{"formula": "Cs2LiInCl6", "sg": "Fm-3m", "xc": "HSE03", "calculated direct gap Eg,dir [eV]": 3.876}
{"formula": "h-MgO", "sg": "P63/mmc", "case": "+1.5% uniaxial strain along [0001]", "xc": "PBE", "calculated direct gap Eg,dir [eV]": 3.218, "measured": "unstrained MgO (rocksalt, Fm-3m): band gap 7.5 eV (direct)"}
{"formula": "Ga5ScN6", "sg": "R3", "xc": "PBEsol", "hole conductivity effective mass (directional harmonic mean) [m0]": 0.535, "VRH shear modulus G [GPa]": 83.28, "polycrystalline Young's modulus (Hill) [GPa]": 216.0, "elastic stiffness coefficient c11 [GPa]": 299.9, "elastic stiffness coefficient c12 [GPa]": 135.6}
{"formula": "MoSSe", "case": "2D sheet, in-plane εxx = εyy = +1%", "xc": "PET-OMAD-S (machine-learned potential)", "remark": "without LO-TO splitting", "highest Γ-point phonon frequency [cm-1]": 417}